Calculated properties

compound, case, method, TS distance between the Ge and Si atoms that become bonded [angstrom], transition-state interatomic distance of the Si–Si bond made in the reaction [angstrom], transition-state interatomic distance of the Ge–Si bond broken in the reaction [angstrom], "lower bound on ν‡ (imaginary mode, absolute value) [cm^-1]"
otherwise hydrogen-terminated Si(001) 2x1 surface with rebonded SB-type steps, "reaction GeH3SiH3(g) → GeH3* + SiH3* (dissociative adsorption) at two neighbouring rebonded atoms at a step's foot (bare Si and bare Si), surface supercell of 4.73 nm²", r2SCAN+rVV10, 3.09, 2.66, 2.44, 137